Computed values

RPBE predicts that a neutral Ge-on-Te antisite in α-GeTe in R3m (under +1% of biaxial strain in the (0001) plane, 32-atom cell, Te-rich) (remark: doubtful: it relaxed to a cell whose proportions differ from the given one's by over 8%) has a formation energy of 1.59 eV.

PBE+D3(BJ) predicts that neutral Se_{W} (site 4 of 4) in ordered WSe1.25Te0.75 in P3m1, No. 156 (36 atoms per supercell, pure elements as reference) has a formation energy of 3.49 eV.

DFT (LDA) gives neutral V_{W} (site 3 of 3) in ordered W0.75Mo0.25S2 in Pmm2, No. 25 (24 atoms per supercell, pure elements as reference) (remark: doubtful: it includes the strain energy of another functional's geometry) a formation energy of 6.88 eV.

SevenNet-l3i5 (machine-learned potential) predicts that a neutral K vacancy in KPd2O3 in R-3m (24-atom cell, from the pure elements) has a formation energy of 3.06 eV.

DFT (PBE) predicts that neutral V_{Te} in rock-salt PbTe in Fm-3m, No. 225 (supercell of 32 atoms, under tellurium-rich conditions) (remark: doubtful: it includes the strain energy of another functional's geometry) has a formation energy of 1.78 eV.

DFT (PBEsol) gives neutral Cl_{i} in rock-salt AgCl (supercell of 32 atoms, under silver-rich conditions) a formation energy of 1.45 eV.

DFT (PBEsol) predicts that neutral V_{Si} (site 1 of 2) in LaSi2NbO8 in I-4m2, No. 119 (36 atoms per supercell, pure elements as reference) has a formation energy of 11.63 eV.

PET-OMAD-S (machine-learned potential) gives a neutral Te vacancy (site 1 of 2) in Zn6Te5Se in P31m (36-atom cell, from the pure elements) a formation energy of 3.08 eV.

SevenNet-0+D3(BJ) (machine-learned potential) gives neutral V_{Si} in ordered Sn0.5Si0.5O2 in Cmmm, No. 65 (biaxial ε_∥ = +1.5% on (001) ≡ {001}_tet, 24 atoms/cell, μ_i from the pure elements) a formation energy of 13.40 eV.

DFT (PBEsol) gives neutral As_{Cu} (next to 4 As and 8 Cu) in ordered Cu3P0.5As0.5 in P4/mmm, No. 123 (32 atoms per supercell, pure elements as reference) a formation energy of 1.32 eV.

SCAN gives neutral V_{Sb} in marcasite-type NiSb2 (supercell of 24 atoms, under nickel-rich conditions) (remark: doubtful: it includes the strain energy of another functional's geometry) a formation energy of 1.66 eV.

PET-OMAD-S (machine-learned potential) gives neutral V_{Si} (next to 3 Co, 1 Ni and 6 Si) in TiCoNiSi6 in P3m1, No. 156 (36 atoms per supercell, pure elements as reference) a formation energy of 2.24 eV.

PBEsol+D3(BJ) predicts that neutral P_{Ga} in GaBP2 in R3m, No. 160 (28 atoms per supercell, pure elements as reference) (remark: doubtful: it includes the strain energy of another functional's geometry) has a formation energy of 1.19 eV.

DFT (PBE) gives neutral C_{i} in In3Te4 in Fd-3m, No. 227 (supercell of 28 atoms, under indium-rich conditions) (remark: doubtful: it includes the strain energy of another functional's geometry) a formation energy of 3.02 eV.

DFT (PBEsol) gives neutral Cl_{i} in LiCl in Immm, No. 71 (+1.6% biaxial (110) strain, 32-atom supercell, Cl-rich conditions) a formation energy of 2.33 eV.

GFN1-xTB (tight binding) gives neutral V_{Ge} (site 1 of 2) in ST12 Ge (24 atoms per supercell, pure elements as reference) a formation energy of 1.18 eV.

PET-OMat-S+D3(BJ) (machine-learned potential) gives neutral V_{S} (next to 4 Zn) in MgZn2S3 in R3m, No. 160 (24 atoms per supercell, pure elements as reference) a formation energy of 3.91 eV.

DFT (r2SCAN) predicts that neutral V_{Si} (next to 2 Si, 3 Ti and 4 Zr) in ordered Zr0.5Ti0.5Si in Pmn21, No. 31 (32 atoms per supercell, pure elements as reference) (remark: doubtful: it includes the strain energy of another functional's geometry) has a formation energy of 2.92 eV.

MACE-MPA-0 (machine-learned potential) predicts that neutral V_{Ga} (site 1 of 4) in Ga2AlN3 in Cm, No. 8 (24 atoms per supercell, pure elements as reference) has a formation energy of 6.94 eV.

MACE-MPA-0 (machine-learned potential) gives neutral S_{Se} in Zn3S2Se in R3m, No. 160 (24 atoms per supercell, pure elements as reference) a formation energy of -0.24 eV.

DFT (r2SCAN) gives neutral V_{Ta} in TaWMo in I4mm, No. 107 (27 atoms per supercell, pure elements as reference) a formation energy of 5.26 eV.

DFT (PBE) gives neutral S_{Pb} (next to 4 S and 2 Se) in ordered PbS0.8Se0.2 in C2/m, No. 12 (30 atoms per supercell, pure elements as reference) (remark: doubtful) a formation energy of 2.32 eV.

r²SCAN+D3(BJ) predicts that neutral V_{Mo} in ordered W0.5Mo0.5SSe in P-6m2, No. 187 (24 atoms per supercell, pure elements as reference) (remark: doubtful: it includes the strain energy of another functional's geometry) has a formation energy of 7.01 eV.

DFT (LDA) gives neutral V_{Ga} in ordered In0.25Ga0.25Al0.5N in I-4, No. 82 (40 atoms per supercell, pure elements as reference) a formation energy of 7.99 eV.